First-principles data

Calculations on Pt$_{2}$Rh$_{7}$ (P$\bar{3}$1m) with MACE-MPA-0 (machine-learned potential) yield a heat of formation of -0.01 eV/atom. With r²SCAN, we obtain for the (11-20) surface of Pb3CdTe4 (R-3m) (9.0 Å film) a γ$_{surf}$ of 0.21 J m⁻². Experimentally, undoped TeO2 (α, P41212) has an optical gap of 3.75 eV. With HSE06, we obtain for Cr$_{\mathrm{Te}}$ in alpha-tellurium dioxide (on 1 of 8 sublattice sites) a calculated largest energy gap near the Fermi level of 2.746 eV and a total magnetization of the cell of 2 Bohr magnetons. Calculations on IrMnZrSi (F$\bar{4}$3m) with HSE06 yield a hole eff. mass (directional harmonic avg.) of 0.344 m_e. With HSE06, we obtain for Ti$_{2}$Ge (I4/mmm) a N(E) within ~0.4 eV of E$_{F}$ of 0.735 states/eV per atom. With r²SCAN, we obtain for Ni$_{2}$Rh$_{4}$Ti$_{2}$B(101) (I4/mmm) (t$_{film}$ = 13.2 Å) a nearest-neighbor distance averaged over all atoms of 2.118 Å, a slab thickness between the outermost nuclei of 11.12 Å and a minimum interatomic distance of 1.907 Å. Calculations on BiBaS$_{2}$F(100) (P4/nmm) (t$_{film}$ = 10.3 Å) with LDA yield an ionization potential (IP) of 4.52 eV. With PET-MAD-S 1.6 (machine-learned potential), we obtain for the (0001) surface of ScTi3In3 (P63/m) (7.0 Å film) a γ$_{surf}$ of 1.28 J m⁻². With r²SCAN, we obtain for VAl$_{2}$O$_{5}$(010) (Cmcm) (t$_{film}$ = 9.3 Å) a nearest-neighbor distance averaged over all atoms of 1.802 Å, a slab thickness between the outermost nuclei of 8.415 Å and a minimum interatomic distance of 1.691 Å. With r²SCAN+D3(BJ)-ATM+SOC, we obtain for Ca$_{2}$BaP$_{2}$(10$\bar{1}$1) (P$\bar{3}$m1) (t$_{film}$ = 7.2 Å) an electron affinity χ of 1.42 eV. Calculations on V$_{2}$ZrCaO$_{8}$(100) (I$\bar{4}$m2) (t$_{film}$ = 7.0 Å) with SG4 yield a calculated smallest direct gap of 2.935 eV. Calculations on NiCoP (P4/nmm) with PET-OMat-S (machine-learned potential) yield a mean atomic volume of 10.9 Å^3/atom.